cubic gallium monophosphide, O-vacancy pair (OP–VGa), charge -1, spin 1/2, about C1 symmetry, nucleus: P with 3 Ga at 2.32 to 2.36 Å, 3.44 Å from the atom with the most spin; PBEsol on HSE06 geometries (remark: the isotropic part lacks core polarization; in a test radical the isotropic part was over 25% off the all-electron value); isotropic ³¹P hyperfine coupling a: 372 MHz; axial ³¹P hyperfine coupling b (A∥ = a + 2b): 77.7 MHz
zinc-blende indium monophosphide (space group F$\bar{4}$3m), Si on the P site (SiP), charge 0, spin 1/2, about Cs symmetry, nucleus: P with 4 In at 2.55 to 2.57 Å, 4.16 Å from the atom with the most spin; PBEsol on HSE06 geometries (remark: sensitive to the k-mesh; the isotropic part lacks core polarization; in a test radical the isotropic part was over 25% off the all-electron value); isotropic ³¹P hyperfine coupling a: 7.02 MHz; axial ³¹P hyperfine coupling b (A∥ = a + 2b): 8.95 MHz